{"compound": "rock-salt BaO", "space_group": "Fm-3m", "system": "at 4 GPa", "method": "PET-MAD-S 1.6+D3(BJ) (machine-learned potential)", "mean atomic volume [Å³/atom]": 20}
{"compound": "ZrSi2N4", "space_group": "P21/m", "method": "PET-OMAD-S (machine-learned potential)", "mean atomic volume [Å³/atom]": 12}
{"compound": "BiSbSTe2", "space_group": "R3m", "system": "(0001) biaxial strain, ε = -1.2%", "method": "PBE+D3(BJ)", "mean atomic volume [Å³/atom]": 29}
{"compound": "Li2AuTi", "space_group": "P4/mmm", "method": "PBEsol", "mean atomic volume [Å³/atom]": 15}